We ran r²SCAN on Bi1 Mo1 O6 Y1 in P$\bar{3}$1c, No. 163 and found that its conduction-band effective mass parallel to the ab plane is 0.92 m_e and its m$_e$* along c is 0.76 m_e.
We ran r²SCAN on Al5 Ni4 Y2 in Fmmm, No. 69 and found that its ⟨q$_{Bader}$⟩(Y) is 1.68 e, its ⟨q$_{Bader}$⟩(Ni) is -2.28 e and its ⟨q$_{Bader}$⟩(Al) is 1.15 e.